Calculated properties

crystal  case  method  remark  log10 of the rate constant of crossing the barrier in s⁻¹ (from the adsorbed state, 25 °C)  log10 of the rate constant of crossing the barrier in s⁻¹ (from the adsorbed state, 250 °C)  log10 of the rate constant of crossing the barrier in s⁻¹ (from the adsorbed state, 600 °C)
H-terminated Si(110) (one H per surface Si atom)  etch step (*Si)(*SiH)2SiH + HF(g) + HF(g) → (*Si)(*SiH)2SiF + HF(g) + H2(g) (HF replacing H, with a second HF as the proton's relay), simulation box with 1.25 nm² in-plane area  transition-state theory on HSE06-D3(BJ)//r2SCAN+rVV10  r2SCAN+rVV10 missed its lab check on barriers  -11.6  -1.9  3.2